r2SCAN on HSE06 geometries gives rhodium at an interstitial site in Si (charge +1, spin 1, about Td symmetry, nucleus: Si with 4 Si at 2.36 Å, 6.08 Å from the atom with the most spin, mean of 24 alike) a net unpaired spin inside the atomic Voronoi polyhedron of 0.006 electrons.
PBEsol on HSE06 geometries predicts that a gold-on-gallium substitution in GaAs (charge 0, spin 1, about C3v symmetry, nucleus: Ga with 4 As at 2.43 to 2.46 Å, 3.97 Å from the atom with the most spin, mean of 3 alike) (remark: the ground state is unsure; sensitive to the k-mesh) has a net unpaired spin inside the atomic Voronoi polyhedron of 0.013 electrons.
DD-PBE0 on HSE06 geometries predicts that a defect pair of an yttrium-on-hafnium substitution and a tungsten-on-hafnium substitution in m-HfO2 (charge -1, spin 1, about C1 symmetry, nucleus: W with 7 O at 1.99 to 2.19 Å, part of the defect and with the most spin) has a net unpaired spin inside the atomic Voronoi polyhedron of 1.493 electrons.
r2SCAN on HSE06 geometries predicts that a defect pair of a scandium-on-silicon substitution and a fluorine-on-carbon substitution in 4H-SiC (4H polytype, charge +1, spin 1/2, on the hexagonal site of C and the quasi-cubic site of Si, about Cs symmetry, nucleus: F with 2 Si at 1.88 to 1.89 Å and 1 Sc at 2.12 Å, part of the defect, 2.66 Å from the atom with the most spin) has a net unpaired spin inside the atomic Voronoi polyhedron of 0.106 electrons.
DD-PBE0 on HSE06 geometries gives a defect pair of a nitrogen vacancy defect and an yttrium-on-aluminum substitution in AlN (charge +2, spin 1/2, about Cs symmetry, nucleus: Y with 4 N at 2.14 to 2.83 Å, part of the defect, 3.16 Å from the atom with the most spin) a net unpaired spin inside the atomic Voronoi polyhedron of 0.205 electrons.
HSE predicts that a defect pair of an oxygen vacancy defect and a boron-on-silicon substitution in hafnon (HfSiO4) (charge 0, spin 1/2, about Cs symmetry, nucleus: Si with 4 O at 1.62 to 1.64 Å, 2.95 Å from the atom with the most spin) has a net unpaired spin inside the atomic Voronoi polyhedron of 0.008 electrons, a site-projected net spin of s character (PAW sphere) of 0.004 electrons, a PAW-sphere p spin population of the atom of 0.002 electrons and an integrated d spin density inside the atomic PAW sphere of 0.002 electrons.
HSE predicts that a niobium-on-gallium substitution in GaP (charge +1, spin 1/2, about D2d symmetry, nucleus: P with 4 Ga at 2.35 to 2.37 Å, 5.94 Å from the atom with the most spin, mean of 4 alike) has a net unpaired spin inside the atomic Voronoi polyhedron of -0.002 electrons and a PAW-sphere p spin population of the atom of -0.001 electrons.
DD-PBE0 on HSE06 geometries gives F on O's site next to Hf on Zr's site in monoclinic ZrO2 in P21/c (charge 0, spin 1/2, on the O site with 3 Zr at a mean 2.09 Å, about C1 symmetry, nucleus: Zr with 7 O at 2.09 to 2.28 Å, 3.37 Å from the atom with the most spin) a net unpaired spin inside the atomic Voronoi polyhedron of 0.118 electrons.